Within r²SCAN, PtSiGe [Pmn2_1] is found to have a density of 9.731 g/cm³, a mean distance to the nearest neighbour of 2.426 Å, a lattice constant a of 2.888 Å, a lattice constant b of 5.699 Å, a lattice constant c of 6.134 Å and a mean distance from Ge to its 4 nearest neighbours of 2.539 Å.